Relaxed structures from a DFT study of these cases:
- HfCl4 adsorbed on a full inhibitor layer of aniline (bound by aniline + NH2* → C6H6N* + NH3; 3.8 per nm²) on aminated monoclinic HfO2(001), with 3.8 bridging NH2 and 3.8 bridging OH per nm²
- the reaction O-H* + HfCl4 → O-HfCl3* + HCl at a full inhibitor layer of aniline (bound by aniline + NH2* → C6H6N* + NH3; 3.8 per nm²) on aminated monoclinic HfO2(001), with 3.8 bridging NH2 and 3.8 bridging OH per nm²
- the reaction [C6H6N]* + HfCl4 → Cl* + [C6H6N]HfCl3 at a full inhibitor layer of aniline (bound by aniline + NH2* → C6H6N* + NH3; 3.8 per nm²) on aminated monoclinic HfO2(001), with 3.8 bridging NH2 and 3.8 bridging OH per nm²
- HfCl4 adsorbed on a full inhibitor layer of aniline (bound by aniline + NH2* → C6H6N* + NH3; 3.8 per nm²), less one molecule per cell, on aminated monoclinic HfO2(001), with 3.8 bridging NH2 and 3.8 bridging OH per nm²
- the reaction O-H* + HfCl4 → O-HfCl3* + HCl at a full inhibitor layer of aniline (bound by aniline + NH2* → C6H6N* + NH3; 3.8 per nm²), less one molecule per cell, on aminated monoclinic HfO2(001), with 3.8 bridging NH2 and 3.8 bridging OH per nm²
- the reaction N-H* + HfCl4 → N-HfCl3* + HCl at a full inhibitor layer of aniline (bound by aniline + NH2* → C6H6N* + NH3; 3.8 per nm²), less one molecule per cell, on aminated monoclinic HfO2(001), with 3.8 bridging NH2 and 3.8 bridging OH per nm²
- the reaction [C6H5N]H* + HfCl4 → [C6H5N]HfCl3* + HCl at a full inhibitor layer of aniline (bound by aniline + NH2* → C6H6N* + NH3; 3.8 per nm²), less one molecule per cell, on aminated monoclinic HfO2(001), with 3.8 bridging NH2 and 3.8 bridging OH per nm²

They can include metastable forms and reference structures, such as a clean host or a free molecule. Learned potentials proposed many of the starting structures, and made any amorphous part.

A slab (C24Cl4H40Hf33N8O64), relaxed in r2SCAN+rVV10 with the first 40 atoms held:
173
Lattice="10.179 0 0 0 10.3684 0 0 0 30" pbc="T T F"
H 9.373 1.047 6
H 4.284 1.05 6.001
H 4.287 6.232 6
H 9.374 6.232 6.001
H 3.098 2.048 6.49
H 8.188 2.046 6.488
H 3.101 7.231 6.486
H 8.187 7.23 6.488
N 3.767 1.36 6.815
N 8.857 1.359 6.814
N 3.769 6.543 6.813
N 8.856 6.543 6.814
O 4.429 3.962 7.258
O 9.518 3.962 7.258
O 4.428 9.146 7.258
O 9.518 9.146 7.258
H 0.518 0.019 7.366
H 5.608 0.019 7.365
H 0.519 5.203 7.365
H 5.607 5.203 7.37
O 1.145 0.739 7.639
O 6.234 0.739 7.64
O 1.146 5.925 7.638
O 6.234 5.923 7.642
Hf 2.993 4.974 8.156
Hf 8.082 4.974 8.157
Hf 2.992 10.159 8.157
Hf 8.082 10.158 8.157
Hf 5.071 2.413 8.383
Hf 10.161 2.412 8.382
Hf 5.071 7.597 8.383
Hf 10.16 7.596 8.383
O 1.775 3.385 8.637
O 6.864 3.384 8.637
O 1.775 8.568 8.637
O 6.864 8.569 8.637
O 3.574 1.24 9.471
O 8.664 1.239 9.47
O 3.574 6.424 9.47
O 8.663 6.423 9.471
O 4.041 3.899 9.772
O 9.126 3.896 9.782
O 4.037 9.082 9.774
O 9.13 9.08 9.772
O 0.785 1.686 10.322
O 5.865 1.703 10.335
O 0.783 6.871 10.325
O 5.868 6.886 10.338
Hf 2.463 2.778 10.651
Hf 7.549 2.782 10.663
Hf 2.464 7.957 10.654
Hf 7.556 7.963 10.659
Hf 4.698 0.222 11.107
Hf 9.786 0.225 11.106
Hf 4.709 5.403 11.112
Hf 9.785 5.409 11.112
O 6.424 9.505 11.348
O 1.317 4.298 11.366
O 6.428 4.318 11.369
O 1.314 9.477 11.37
O 3.131 1.34 12.038
O 8.217 1.339 12.047
O 3.137 6.52 12.044
O 8.215 6.518 12.054
O 3.627 3.843 12.32
O 3.619 9.03 12.331
O 8.718 9.022 12.33
O 8.717 3.851 12.361
O 5.42 0.849 13.02
O 0.337 0.873 13.005
O 5.423 6.024 13.036
O 0.348 6.06 13.008
Hf 2.052 4.941 13.267
Hf 7.164 4.96 13.299
Hf 2.045 10.125 13.268
Hf 7.15 10.136 13.26
Hf 4.284 2.404 13.694
Hf 9.375 2.401 13.729
Hf 4.279 7.582 13.705
Hf 9.382 7.58 13.724
O 0.897 3.449 14.02
O 6.027 3.419 13.988
O 6.008 8.612 13.968
O 0.887 8.658 14.055
O 2.722 1.263 14.584
O 7.797 1.274 14.611
O 2.692 6.455 14.6
O 7.833 6.46 14.63
O 3.188 3.926 14.886
O 3.182 9.104 14.918
O 8.288 9.129 14.904
O 8.302 3.954 14.998
O 4.948 1.847 15.741
O 10.069 1.777 15.724
O 4.945 7.041 15.722
O 10.053 7.003 15.765
Hf 6.748 2.766 15.947
Hf 6.761 7.954 15.936
Hf 1.679 2.736 15.968
Hf 1.673 7.938 16.017
Hf 3.758 0.215 16.202
Hf 8.843 0.214 16.233
Hf 3.75 5.423 16.192
Hf 8.864 5.438 16.363
O 5.663 9.691 16.537
O 0.555 4.381 16.63
O 5.644 4.491 16.56
O 0.53 9.612 16.738
H 6.262 5.227 16.849
H 6.267 0.006 16.932
O 2.33 1.219 17.097
O 7.418 1.243 17.124
O 7.296 6.409 17.087
O 2.395 6.455 17.147
H 1.156 10.313 17.054
H 3.895 3.061 17.165
H 1.081 4.944 17.23
N 3.206 3.739 17.493
H 3.826 8.266 17.471
H 8.896 8.327 17.566
N 8.085 8.947 17.557
N 3.131 9 17.6
H 8.668 3.017 17.694
N 7.986 3.777 17.676
H 5.642 9.075 18.753
H 4.397 1.815 18.894
C 3.294 3.669 18.899
H 6.99 5.926 18.942
Cl 9.806 6.044 18.918
C 7.786 9.184 18.93
H 1.795 0.512 19.032
C 7.453 3.823 18.956
C 2.846 9.005 18.991
H 2.268 5.517 19.275
H 3.891 7.158 19.348
H 7.776 1.723 19.378
Cl 0.275 2.708 19.443
C 6.478 9.236 19.419
C 3.935 2.584 19.51
C 7.004 5.031 19.547
H 9.861 9.319 19.483
C 2.132 10.035 19.61
C 2.742 4.655 19.724
C 7.473 2.674 19.794
C 3.321 7.963 19.8
C 8.837 9.378 19.835
Hf 9.244 4.304 20.802
C 6.231 9.486 20.766
C 3.943 2.439 20.89
C 6.691 5.11 20.903
C 1.902 10.018 20.98
C 7.165 2.766 21.148
C 2.754 4.505 21.105
H 5.205 9.506 21.112
C 3.083 7.949 21.165
C 8.589 9.614 21.178
H 4.406 1.561 21.325
H 6.426 6.074 21.32
H 1.366 0.484 21.422
C 3.334 3.389 21.699
C 6.814 3.991 21.729
H 2.282 5.262 21.721
C 7.282 9.672 21.654
H 7.258 1.879 21.758
H 3.478 7.135 21.762
C 2.367 8.975 21.77
H 9.425 9.743 21.855
Cl 9.595 6.245 22.115
Cl 9.892 2.994 22.678
H 7.09 9.843 22.708
H 3.305 3.262 22.775
H 6.646 4.064 22.794
H 2.182 8.963 22.837

A slab (C24Cl4H40Hf33N8O64), relaxed in r2SCAN+rVV10 with the first 40 atoms held:
173
Lattice="10.179 0 0 0 10.3684 0 0 0 30" pbc="T T F"
H 9.373 1.047 6
H 4.284 1.05 6.001
H 4.287 6.232 6
H 9.374 6.232 6.001
H 3.098 2.048 6.49
H 8.188 2.046 6.488
H 3.101 7.231 6.486
H 8.187 7.23 6.488
N 3.767 1.36 6.815
N 8.857 1.359 6.814
N 3.769 6.543 6.813
N 8.856 6.543 6.814
O 4.429 3.962 7.258
O 9.518 3.962 7.258
O 4.428 9.146 7.258
O 9.518 9.146 7.258
H 0.518 0.019 7.366
H 5.608 0.019 7.365
H 0.519 5.203 7.365
H 5.607 5.203 7.37
O 1.145 0.739 7.639
O 6.234 0.739 7.64
O 1.146 5.925 7.638
O 6.234 5.923 7.642
Hf 2.993 4.974 8.156
Hf 8.082 4.974 8.157
Hf 2.992 10.159 8.157
Hf 8.082 10.158 8.157
Hf 5.071 2.413 8.383
Hf 10.161 2.412 8.382
Hf 5.071 7.597 8.383
Hf 10.16 7.596 8.383
O 1.775 3.385 8.637
O 6.864 3.384 8.637
O 1.775 8.568 8.637
O 6.864 8.569 8.637
O 3.574 1.24 9.471
O 8.664 1.239 9.47
O 3.574 6.424 9.47
O 8.663 6.423 9.471
O 4.039 3.897 9.775
O 9.129 3.898 9.772
O 4.039 9.082 9.775
O 9.127 9.082 9.775
O 0.778 1.698 10.334
O 5.873 1.688 10.326
O 0.778 6.882 10.334
O 5.871 6.874 10.326
Hf 2.464 2.778 10.659
Hf 7.554 2.776 10.654
Hf 2.464 7.962 10.658
Hf 7.553 7.96 10.656
Hf 4.698 0.224 11.111
Hf 9.79 0.222 11.11
Hf 4.697 5.408 11.11
Hf 9.79 5.405 11.109
O 1.33 4.313 11.36
O 6.408 4.298 11.368
O 1.329 9.494 11.36
O 6.408 9.48 11.373
O 3.129 1.335 12.046
O 8.22 1.335 12.044
O 3.128 6.519 12.048
O 8.222 6.52 12.042
O 3.627 3.842 12.336
O 8.715 3.839 12.323
O 3.628 9.026 12.335
O 8.714 9.025 12.333
O 0.329 0.846 13.026
O 5.433 0.872 13.014
O 0.328 6.031 13.03
O 5.433 6.058 13.011
Hf 2.058 4.946 13.273
Hf 7.148 4.95 13.264
Hf 2.057 10.129 13.273
Hf 7.146 10.132 13.272
Hf 4.285 2.4 13.72
Hf 9.376 2.402 13.709
Hf 4.287 7.586 13.719
Hf 9.381 7.591 13.715
O 0.921 3.423 13.99
O 5.98 3.47 14.035
O 0.922 8.611 13.999
O 5.983 8.652 14.042
O 2.717 1.268 14.607
O 7.802 1.275 14.602
O 2.723 6.453 14.612
O 7.803 6.464 14.598
O 3.197 3.937 14.921
O 8.279 3.942 14.888
O 3.199 9.116 14.918
O 8.278 9.123 14.914
O 4.959 1.819 15.756
O 10.032 1.852 15.759
O 4.965 6.997 15.751
O 10.043 7.035 15.766
Hf 1.677 2.755 15.971
Hf 6.762 2.761 15.977
Hf 1.689 7.945 15.987
Hf 6.76 7.945 15.992
Hf 3.748 0.215 16.242
Hf 8.834 0.229 16.229
Hf 3.762 5.41 16.238
Hf 8.843 5.417 16.202
O 0.573 4.493 16.567
O 0.556 9.678 16.557
O 5.636 4.435 16.714
O 5.62 9.616 16.713
H 1.196 5.201 16.891
H 6.264 5.135 17.038
H 6.244 10.317 17.039
H 1.15 10.357 16.971
O 2.317 1.241 17.117
O 7.384 1.224 17.116
O 2.322 6.401 17.127
O 7.402 6.398 17.115
H 8.99 3.085 17.248
H 8.936 8.263 17.382
H 3.841 3.121 17.479
N 8.244 3.737 17.494
N 3.055 3.765 17.57
N 8.197 8.945 17.556
N 2.974 8.983 17.582
H 3.744 8.325 17.698
H 0.889 4.812 18.829
H 0.604 8.603 18.848
C 8.111 3.615 18.899
C 2.597 9.404 18.901
H 9.544 2.004 19.024
C 2.833 3.883 18.952
C 7.925 8.851 18.95
H 6.889 0.358 19.118
H 6.705 5.23 19.155
H 8.946 6.967 19.159
H 4.54 10.221 19.32
C 1.325 9.176 19.416
H 4.709 2.953 19.457
C 1.676 4.472 19.482
C 8.857 2.642 19.578
C 7.261 4.439 19.641
C 7.215 9.838 19.64
C 8.401 7.751 19.675
C 3.525 10.092 19.686
C 3.804 3.409 19.847
Cl 4.341 6.808 20.367
C 0.966 9.671 20.667
C 1.506 4.588 20.848
C 3.175 0.196 20.94
C 8.748 2.483 20.95
C 7.16 4.275 21.016
C 8.189 7.644 21.041
H 10.149 9.476 21.047
C 6.993 9.716 21.007
C 3.642 3.539 21.212
H 0.585 5.008 21.232
C 1.889 0.006 21.43
H 9.338 1.718 21.442
H 6.451 0.132 21.524
H 3.914 0.708 21.543
H 6.505 4.935 21.573
H 8.584 6.787 21.574
C 7.891 3.298 21.681
C 2.495 4.148 21.734
C 7.479 8.627 21.719
H 4.412 3.172 21.879
H 1.619 0.375 22.413
Hf 3.549 6.596 22.558
H 7.802 3.183 22.755
H 2.297 4.117 22.802
H 7.31 8.546 22.784
Cl 1.322 6.942 23.165
Cl 4.383 8.572 23.439
Cl 4.76 5.171 23.953

A slab (C24H40Hf32N8O64), relaxed in r2SCAN+rVV10 with the first 40 atoms held:
168
Lattice="10.179 0 0 0 10.3684 0 0 0 30" pbc="T T F"
H 9.373 1.047 6
H 4.284 1.05 6.001
H 4.287 6.232 6
H 9.374 6.232 6.001
H 3.098 2.048 6.49
H 8.188 2.046 6.488
H 3.101 7.231 6.486
H 8.187 7.23 6.488
N 3.767 1.36 6.815
N 8.857 1.359 6.814
N 3.769 6.543 6.813
N 8.856 6.543 6.814
O 4.429 3.962 7.258
O 9.518 3.962 7.258
O 4.428 9.146 7.258
O 9.518 9.146 7.258
H 0.518 0.019 7.366
H 5.608 0.019 7.365
H 0.519 5.203 7.365
H 5.607 5.203 7.37
O 1.145 0.739 7.639
O 6.234 0.739 7.64
O 1.146 5.925 7.638
O 6.234 5.923 7.642
Hf 2.993 4.974 8.156
Hf 8.082 4.974 8.157
Hf 2.992 10.159 8.157
Hf 8.082 10.158 8.157
Hf 5.071 2.413 8.383
Hf 10.161 2.412 8.382
Hf 5.071 7.597 8.383
Hf 10.16 7.596 8.383
O 1.775 3.385 8.637
O 6.864 3.384 8.637
O 1.775 8.568 8.637
O 6.864 8.569 8.637
O 3.574 1.24 9.471
O 8.664 1.239 9.47
O 3.574 6.424 9.47
O 8.663 6.423 9.471
O 4.039 3.898 9.774
O 9.129 3.897 9.775
O 4.039 9.082 9.775
O 9.129 9.082 9.774
O 0.781 1.693 10.331
O 5.87 1.694 10.331
O 0.78 6.878 10.331
O 5.87 6.878 10.332
Hf 2.464 2.777 10.657
Hf 7.553 2.777 10.657
Hf 2.464 7.961 10.657
Hf 7.554 7.961 10.657
Hf 4.699 0.222 11.11
Hf 9.789 0.222 11.11
Hf 4.699 5.406 11.11
Hf 9.788 5.406 11.11
O 1.325 4.306 11.364
O 6.414 4.305 11.365
O 1.325 9.489 11.365
O 6.415 9.49 11.364
O 3.129 1.334 12.045
O 8.219 1.334 12.046
O 3.129 6.519 12.045
O 8.219 6.518 12.045
O 3.627 3.839 12.332
O 8.715 3.84 12.334
O 3.626 9.024 12.333
O 8.716 9.024 12.331
O 0.335 0.859 13.021
O 5.426 0.859 13.021
O 0.336 6.043 13.02
O 5.424 6.043 13.021
Hf 2.058 4.948 13.27
Hf 7.147 4.948 13.271
Hf 2.058 10.132 13.271
Hf 7.148 10.132 13.269
Hf 4.288 2.401 13.717
Hf 9.376 2.401 13.717
Hf 4.286 7.585 13.716
Hf 9.377 7.585 13.716
O 0.909 3.444 14.012
O 5.997 3.447 14.018
O 0.907 8.632 14.017
O 5.998 8.628 14.011
O 2.716 1.274 14.605
O 7.802 1.275 14.606
O 2.712 6.459 14.605
O 7.804 6.458 14.604
O 3.195 3.942 14.91
O 8.284 3.94 14.915
O 3.194 9.124 14.914
O 8.284 9.126 14.909
O 4.955 1.833 15.76
O 10.044 1.832 15.758
O 4.954 7.016 15.758
O 10.044 7.017 15.759
Hf 1.678 2.763 15.974
Hf 6.767 2.765 15.98
Hf 1.677 7.949 15.98
Hf 6.767 7.948 15.973
Hf 3.75 0.226 16.236
Hf 8.839 0.229 16.232
Hf 3.749 5.413 16.232
Hf 8.839 5.41 16.236
O 0.552 4.464 16.629
O 5.639 4.46 16.643
O 0.551 9.644 16.645
O 5.643 9.648 16.63
H 1.174 5.166 16.96
H 6.258 5.16 16.982
H 1.169 10.343 16.984
H 6.264 10.349 16.962
O 2.314 1.237 17.118
O 7.402 1.234 17.122
O 2.31 6.417 17.121
O 7.402 6.422 17.117
H 3.854 3.124 17.423
H 8.944 8.306 17.417
H 8.929 3.114 17.468
H 3.843 8.297 17.457
N 3.08 3.775 17.554
N 8.169 3.786 17.576
N 3.083 8.967 17.572
N 8.171 8.957 17.552
C 2.766 3.686 18.935
C 7.807 3.712 18.949
C 2.729 8.89 18.947
C 7.86 8.867 18.933
H 6.359 0.047 18.979
H 1.466 0.267 18.995
H 1.257 5.227 18.975
H 6.554 5.465 18.99
H 9.035 1.978 19.298
H 4.257 2.173 19.286
H 3.971 7.164 19.288
H 9.343 7.345 19.277
C 1.774 4.465 19.539
C 6.927 4.62 19.549
C 6.874 9.651 19.541
C 1.847 9.792 19.552
C 8.339 2.686 19.741
C 3.463 2.768 19.732
C 3.273 7.867 19.735
C 8.555 7.945 19.727
C 1.472 4.297 20.884
C 6.577 4.48 20.886
C 6.576 9.483 20.888
C 1.505 9.648 20.89
C 3.164 2.612 21.075
C 7.99 2.554 21.075
C 2.93 7.731 21.07
C 8.261 7.789 21.071
H 0.691 4.906 21.325
H 5.895 5.198 21.326
H 5.801 10.097 21.333
H 0.82 10.362 21.334
H 3.36 6.921 21.648
H 8.413 1.743 21.656
H 3.718 1.889 21.662
C 2.154 3.368 21.66
C 7.095 3.446 21.657
H 8.813 7.063 21.654
C 2.033 8.617 21.656
C 7.257 8.551 21.66
H 1.907 3.24 22.707
H 6.812 3.341 22.697
H 7.015 8.424 22.708
H 1.755 8.508 22.698

A slab (C24H40Hf32N8O64), relaxed in r2SCAN+rVV10 with the first 40 atoms held:
168
Lattice="10.179 0 0 0 10.3684 0 0 0 30" pbc="T T F"
H 9.373 1.047 6
H 4.284 1.05 6.001
H 4.287 6.232 6
H 9.374 6.232 6.001
H 3.098 2.048 6.49
H 8.188 2.046 6.488
H 3.101 7.231 6.486
H 8.187 7.23 6.488
N 3.767 1.36 6.815
N 8.857 1.359 6.814
N 3.769 6.543 6.813
N 8.856 6.543 6.814
O 4.429 3.962 7.258
O 9.518 3.962 7.258
O 4.428 9.146 7.258
O 9.518 9.146 7.258
H 0.518 0.019 7.366
H 5.608 0.019 7.365
H 0.519 5.203 7.365
H 5.607 5.203 7.37
O 1.145 0.739 7.639
O 6.234 0.739 7.64
O 1.146 5.925 7.638
O 6.234 5.923 7.642
Hf 2.993 4.974 8.156
Hf 8.082 4.974 8.157
Hf 2.992 10.159 8.157
Hf 8.082 10.158 8.157
Hf 5.071 2.413 8.383
Hf 10.161 2.412 8.382
Hf 5.071 7.597 8.383
Hf 10.16 7.596 8.383
O 1.775 3.385 8.637
O 6.864 3.384 8.637
O 1.775 8.568 8.637
O 6.864 8.569 8.637
O 3.574 1.24 9.471
O 8.664 1.239 9.47
O 3.574 6.424 9.47
O 8.663 6.423 9.471
O 4.039 3.898 9.775
O 9.129 3.897 9.775
O 4.039 9.082 9.775
O 9.128 9.082 9.775
O 0.781 1.693 10.33
O 5.87 1.693 10.331
O 0.78 6.877 10.331
O 5.87 6.878 10.331
Hf 2.464 2.776 10.657
Hf 7.553 2.776 10.657
Hf 2.464 7.96 10.657
Hf 7.553 7.96 10.657
Hf 4.699 0.222 11.111
Hf 9.788 0.223 11.11
Hf 4.699 5.407 11.11
Hf 9.788 5.406 11.111
O 1.324 4.304 11.366
O 6.415 4.306 11.363
O 1.325 9.49 11.364
O 6.414 9.488 11.366
O 3.13 1.335 12.045
O 8.218 1.333 12.044
O 3.129 6.517 12.044
O 8.22 6.519 12.045
O 3.626 3.84 12.334
O 8.716 3.839 12.332
O 3.626 9.023 12.333
O 8.715 9.024 12.334
O 0.337 0.86 13.02
O 5.425 0.859 13.02
O 0.335 6.043 13.02
O 5.426 6.044 13.02
Hf 2.058 4.949 13.271
Hf 7.147 4.947 13.27
Hf 2.057 10.132 13.27
Hf 7.147 10.133 13.271
Hf 4.286 2.401 13.716
Hf 9.376 2.401 13.718
Hf 4.287 7.585 13.718
Hf 9.375 7.585 13.716
O 0.906 3.448 14.019
O 5.997 3.445 14.012
O 0.908 8.629 14.012
O 5.996 8.632 14.019
O 2.714 1.275 14.605
O 7.804 1.275 14.605
O 2.715 6.46 14.605
O 7.803 6.459 14.605
O 3.194 3.94 14.915
O 8.284 3.942 14.911
O 3.195 9.126 14.911
O 8.283 9.124 14.916
O 4.955 1.832 15.759
O 10.045 1.83 15.759
O 4.956 7.015 15.759
O 10.045 7.015 15.759
Hf 1.677 2.765 15.979
Hf 6.768 2.764 15.975
Hf 1.678 7.948 15.976
Hf 6.766 7.949 15.98
Hf 3.75 0.228 16.232
Hf 8.84 0.225 16.238
Hf 3.75 5.409 16.238
Hf 8.84 5.413 16.232
O 0.549 4.46 16.644
O 5.642 4.462 16.632
O 0.552 9.646 16.632
O 5.639 9.645 16.644
H 1.168 5.16 16.982
H 6.262 5.165 16.961
H 1.173 10.349 16.961
H 6.258 10.344 16.982
O 2.311 1.234 17.119
O 7.404 1.238 17.119
O 2.314 6.421 17.119
O 7.401 6.419 17.12
H 8.939 3.122 17.433
H 3.849 8.307 17.433
H 3.839 3.114 17.471
H 8.927 8.299 17.476
N 3.079 3.785 17.576
N 8.167 3.777 17.558
N 3.078 8.961 17.558
N 8.167 8.97 17.578
C 2.711 3.709 18.948
C 7.843 3.697 18.938
C 2.753 8.88 18.938
C 7.795 8.897 18.949
H 1.277 0.086 18.967
H 6.531 0.273 18.977
H 6.367 5.27 18.966
H 1.441 5.45 18.98
H 3.955 1.989 19.307
H 9.301 2.156 19.303
H 9.031 7.171 19.312
H 4.21 7.338 19.302
C 6.863 4.497 19.534
C 1.819 4.609 19.542
C 1.773 9.68 19.535
C 6.905 9.8 19.541
C 3.25 2.69 19.744
C 8.518 2.77 19.743
C 8.327 7.876 19.747
C 3.427 7.952 19.742
C 6.55 4.34 20.878
C 1.463 4.468 20.877
C 1.459 9.522 20.878
C 6.545 9.66 20.875
C 2.893 2.557 21.076
C 8.209 2.625 21.085
C 7.968 7.745 21.079
C 3.118 7.806 21.084
H 5.854 0.007 21.307
H 5.781 4.968 21.313
H 0.771 5.18 21.312
H 0.69 10.15 21.313
H 3.322 1.751 21.661
H 8.748 1.895 21.678
C 1.986 3.44 21.651
C 7.211 3.402 21.662
H 8.391 6.937 21.665
H 3.655 7.075 21.677
C 2.119 8.583 21.661
C 7.062 8.632 21.651
H 1.699 3.334 22.69
H 6.956 3.283 22.708
H 1.864 8.463 22.707
H 6.772 8.528 22.689

A slab (C24H40Hf32N8O64), relaxed in r2SCAN+rVV10 with the first 40 atoms held:
168
Lattice="10.179 0 0 0 10.3684 0 0 0 30" pbc="T T F"
H 9.373 1.047 6
H 4.284 1.05 6.001
H 4.287 6.232 6
H 9.374 6.232 6.001
H 3.098 2.048 6.49
H 8.188 2.046 6.488
H 3.101 7.231 6.486
H 8.187 7.23 6.488
N 3.767 1.36 6.815
N 8.857 1.359 6.814
N 3.769 6.543 6.813
N 8.856 6.543 6.814
O 4.429 3.962 7.258
O 9.518 3.962 7.258
O 4.428 9.146 7.258
O 9.518 9.146 7.258
H 0.518 0.019 7.366
H 5.608 0.019 7.365
H 0.519 5.203 7.365
H 5.607 5.203 7.37
O 1.145 0.739 7.639
O 6.234 0.739 7.64
O 1.146 5.925 7.638
O 6.234 5.923 7.642
Hf 2.993 4.974 8.156
Hf 8.082 4.974 8.157
Hf 2.992 10.159 8.157
Hf 8.082 10.158 8.157
Hf 5.071 2.413 8.383
Hf 10.161 2.412 8.382
Hf 5.071 7.597 8.383
Hf 10.16 7.596 8.383
O 1.775 3.385 8.637
O 6.864 3.384 8.637
O 1.775 8.568 8.637
O 6.864 8.569 8.637
O 3.574 1.24 9.471
O 8.664 1.239 9.47
O 3.574 6.424 9.47
O 8.663 6.423 9.471
O 4.039 3.898 9.774
O 9.129 3.898 9.775
O 4.039 9.082 9.775
O 9.129 9.082 9.774
O 0.781 1.693 10.331
O 5.87 1.694 10.331
O 0.78 6.878 10.331
O 5.87 6.878 10.331
Hf 2.464 2.777 10.657
Hf 7.553 2.777 10.656
Hf 2.464 7.961 10.656
Hf 7.553 7.961 10.657
Hf 4.699 0.223 11.11
Hf 9.789 0.222 11.11
Hf 4.699 5.406 11.11
Hf 9.788 5.407 11.11
O 1.326 4.307 11.363
O 6.414 4.305 11.366
O 1.325 9.489 11.366
O 6.415 9.49 11.364
O 3.129 1.334 12.045
O 8.22 1.335 12.045
O 3.13 6.519 12.045
O 8.218 6.518 12.045
O 3.627 3.839 12.331
O 8.716 3.84 12.333
O 3.626 9.025 12.333
O 8.716 9.024 12.332
O 0.335 0.858 13.021
O 5.426 0.861 13.02
O 0.336 6.043 13.022
O 5.425 6.044 13.021
Hf 2.058 4.948 13.269
Hf 7.148 4.949 13.27
Hf 2.059 10.134 13.271
Hf 7.147 10.132 13.27
Hf 4.287 2.402 13.718
Hf 9.376 2.402 13.715
Hf 4.287 7.586 13.716
Hf 9.377 7.587 13.717
O 0.91 3.443 14.009
O 5.996 3.449 14.019
O 0.908 8.631 14.018
O 5.998 8.63 14.013
O 2.715 1.276 14.606
O 7.804 1.276 14.605
O 2.714 6.46 14.605
O 7.804 6.46 14.605
O 3.196 3.943 14.909
O 8.284 3.941 14.913
O 3.195 9.126 14.915
O 8.285 9.127 14.909
O 4.955 1.832 15.761
O 10.045 1.834 15.759
O 4.956 7.016 15.759
O 10.043 7.02 15.762
Hf 1.679 2.764 15.974
Hf 6.767 2.765 15.979
Hf 1.677 7.95 15.979
Hf 6.768 7.948 15.976
Hf 3.751 0.226 16.239
Hf 8.841 0.229 16.23
Hf 3.75 5.413 16.231
Hf 8.84 5.412 16.235
O 0.556 4.466 16.622
O 5.64 4.46 16.647
O 0.553 9.648 16.639
O 5.642 9.646 16.635
H 1.176 5.168 16.956
H 6.26 5.159 16.983
H 1.172 10.348 16.976
H 6.263 10.347 16.969
O 2.315 1.237 17.12
O 7.402 1.234 17.119
O 2.311 6.418 17.119
O 7.404 6.42 17.121
H 3.853 3.124 17.422
H 8.944 8.303 17.417
H 8.937 3.114 17.451
H 3.84 8.3 17.471
N 3.08 3.775 17.552
N 8.175 3.781 17.569
N 3.077 8.969 17.575
N 8.175 8.959 17.553
C 2.766 3.693 18.934
C 7.83 3.704 18.946
C 2.708 8.893 18.947
C 7.867 8.875 18.936
H 6.431 0.114 18.987
H 1.412 0.247 18.975
H 1.261 5.237 18.964
H 6.518 5.414 18.992
H 9.123 2.017 19.291
H 4.252 2.177 19.295
H 3.976 7.191 19.311
H 9.285 7.29 19.273
C 1.776 4.479 19.534
C 6.917 9.699 19.549
C 1.801 9.779 19.538
C 6.927 4.585 19.551
C 8.405 2.701 19.737
C 3.46 2.778 19.736
C 3.258 7.882 19.745
C 8.527 7.925 19.726
C 1.474 4.321 20.88
C 6.595 4.44 20.891
C 6.625 9.549 20.899
C 1.439 9.63 20.87
C 3.162 2.633 21.081
C 8.073 2.563 21.074
C 2.899 7.743 21.076
C 8.237 7.786 21.073
H 0.697 4.937 21.318
H 5.894 5.137 21.335
H 5.883 10.199 21.349
H 0.733 10.331 21.301
C 1.974 8.611 21.646
H 8.528 1.77 21.655
H 3.715 1.913 21.673
C 2.155 3.397 21.662
C 7.154 3.427 21.66
H 3.335 6.942 21.662
H 8.761 7.037 21.654
C 7.274 8.593 21.669
H 1.909 3.277 22.71
H 6.885 3.315 22.704
H 1.679 8.497 22.682
H 7.039 8.482 22.721
